Crystal, Space group, System, Method, Remark, Strain energy per atom [meV/atom]
ordered Ba0.75Sr0.25CuO2, Cm, +3% biaxial (010) strain at constant perpendicular cell length, optPBE-vdW, doubtful, 16.08